Task: estimate the HSE06 ΔSCF on r²SCAN geometries result for Os replacing Cd in CdTe (charge +2, atom: Cd with 4 Te at 2.81 to 2.98 Å, 4.6 Å from the defect) (remark: such values missed their lab check, which had only other elements).
Answer: ΔBE(Cd 3d) vs. defect-free bulk 0.53 eV